Calculated properties

| Crystal | System | Method | Remark | Work function after adsorption [eV] |
|---|---|---|---|---|
| NH-terminated TiN(111) (1 ML of NH on the sites of the next N layer) | adsorbed product of the step N-H* + SiH2(NEt2)2 → N-SiH2(NEt2)* + HNEt2, adsorbed at an areal density of 1.08/nm² | r2SCAN on r2SCAN+rVV10 geometries | an idealized termination; the product may have lower forms | 2.75 |